First-principles data

Sr2TiO(AsO4)2 (Cc); r²SCAN; Pugh's ratio B/G 2.00; longitudinal sound velocity 5.82 km s⁻¹; transverse speed of sound 3.19 km s⁻¹; average sound velocity 3.55 km s⁻¹; TD 448 K; minimum lattice contribution to the thermal conductivity 1.2 W/(m·K)
MnP2O6 (C2/c); r2SCAN+U; Pugh's ratio B/G 1.99; longitudinal sound velocity 6.31 km s⁻¹; transverse speed of sound 3.46 km s⁻¹; average sound velocity 3.86 km s⁻¹; TD 500 K; minimum lattice contribution to the thermal conductivity 1.4 W/(m·K)
LaMgIn6 (P4/mmm); r²SCAN (remark: metallic, and in good metals electrons carry most of the heat); Pugh's ratio B/G 5.58; longitudinal sound velocity 2.97 km s⁻¹; transverse speed of sound 1.13 km s⁻¹; average sound velocity 1.28 km s⁻¹; TD 129 K; minimum lattice contribution to the thermal conductivity 0.33 W/(m·K)
rhombohedral Ca3Rh7Ga2 intermetallic (R-3m); r²SCAN (remark: metallic, and in good metals electrons carry most of the heat); Pugh's ratio B/G 2.30; longitudinal sound velocity 5.30 km s⁻¹; transverse speed of sound 2.78 km s⁻¹; average sound velocity 3.11 km s⁻¹; TD 358 K; minimum lattice contribution to the thermal conductivity 0.91 W/(m·K)
monoclinic Rh7Pt5 intermetallic (C2/m); r²SCAN (remark: metallic, and in good metals electrons carry most of the heat); Pugh's ratio B/G 2.23; longitudinal sound velocity 5.22 km s⁻¹; transverse speed of sound 2.77 km s⁻¹; average sound velocity 3.09 km s⁻¹; TD 379 K; minimum lattice contribution to the thermal conductivity 1.0 W/(m·K)
hexagonal LaRh6Sn4 intermetallic (P-6m2); r²SCAN (remark: metallic, and in good metals electrons carry most of the heat); Pugh's ratio B/G 2.97; longitudinal sound velocity 4.76 km s⁻¹; transverse speed of sound 2.29 km s⁻¹; average sound velocity 2.58 km s⁻¹; TD 291 K; minimum lattice contribution to the thermal conductivity 0.74 W/(m·K)
triclinic calcium silver fluoride CaAgF6 (P-1); r²SCAN; Pugh's ratio B/G 2.22; longitudinal sound velocity 4.22 km s⁻¹; transverse speed of sound 2.24 km s⁻¹; average sound velocity 2.50 km s⁻¹; TD 310 K; minimum lattice contribution to the thermal conductivity 0.84 W/(m·K)
monoclinic scandium niobium tungsten carbide Sc3Nb2WC6 (C2/m); r²SCAN (remark: metallic, and in good metals electrons carry most of the heat); Pugh's ratio B/G 1.31; longitudinal sound velocity 8.49 km s⁻¹; transverse speed of sound 5.22 km s⁻¹; average sound velocity 5.76 km s⁻¹; TD 759 K; minimum lattice contribution to the thermal conductivity 2.1 W/(m·K)